First-principles data

PBEsol predicts that VLaSrO4 in No. 63 has a density of states within about 0.4 eV of the Fermi level of 0.335 states/eV per atom, a spin polarisation near the Fermi level of 53.73 %, a largest spin moment on one atom of 1.270 μB and an energy relative to the Cmmm structure of -2.72 meV/atom.
optB88-vdW gives NiTiLa in No. 62 a density of states within about 0.4 eV of the Fermi level of 1.147 states/eV per atom.